First-principles data

Q: What does DFT (r2SCAN) give for the (010) CuTiF6 surface in P-1, triclinic (F termination above 2 F)?
A: The local magnetic moment of the topmost Cu atoms is 0.79 μ_B.

Task: estimate the r2SCAN+rVV10 result for the (103) NdScSb surface in I4/mmm, tetragonal (half a layer of Sc termination above Sb) (remark: 4f moments left out).
Answer: local magnetic moment of the topmost Sc atoms 0.50 μ_B

Task: estimate the DFT (r2SCAN) result for the (100) Y3MnB7 surface in Cmcm, orthorhombic (Y3MnB7 termination above Y3MnB7).
Answer: local magnetic moment of the topmost Mn atoms 3.00 μ_B

Q: What does DFT (r2SCAN) give for the (110) Ni5Pt surface in C2/m, monoclinic (half a layer of Ni termination above Ni, Ni and Pt)?
A: The local magnetic moment of the topmost Ni atoms is 0.99 μ_B and the local magnetic moment of the topmost Pt atoms is 0.33 μ_B.